Calculated properties

Formula & Space group & Theory & Average volume per atom [Å³ per atom] \\
\hline
SrHF & P4/nmm & optB86b-vdW & 16.4 \\